Simulation summary

r2SCAN on r2SCAN+rVV10 geometries gives a Hf atom (in C8H20HfN2; bonded to 2 N, and to 2 O of the surface) of the adsorbed product of the step O-Hf(NEt2)3* + H → O-Hf(NEt2)2* + HNEt2 (earlier: Hf(NEt2)4 binds at O-H and loses NEt2 as HNEt2) on silanol-terminated SiO2 (α-cristobalite, (101) face) with 4.9 single ≡Si–OH sites per nm² (θ = 0.61 nm⁻²) (remark: the product may have lower forms) a ground-state partial charge on Hf from Bader analysis of 1.91 e, a Bader charge of Hf with the core hole (hole charge included) of 2.02 e, a ground-state spin moment on the hafnium atom of 0.76 μB, a site-resolved Hf spin moment after core-hole creation of 1.18 μB and a Bader electron gain ΔN of the adsorbate in response to core ionization (overestimates the transferred charge) of 0.28.

r2SCAN on r2SCAN+rVV10 geometries gives a Hf atom (bonded to 10 C and 2 Cl, and to O of the surface) of intact adsorbed HfCp2Cl2 on hydroxylated monoclinic HfO2(-111), with 2.3 terminal OH and 2.3 bridging OH per nm² (coverage 0.76 per nm²) a ground-state partial charge on Hf from Bader analysis of 2.27 e, a Bader charge of Hf with the core hole (hole charge included) of 2.16 e and a Bader electron gain ΔN of the adsorbate in response to core ionization (overestimates the transferred charge) of 0.18.

r²SCAN gives a hafnium-on-titanium substitution in TiN (Fm-3m, no. 225) a net Bader charge of hafnium of 2.17 e, a Hf site moment, m(Hf) of 0 μB, a relaxation volume ΔV_rel of 5.0 Å3 and a minimum Hf-N distance of 2.16 Å.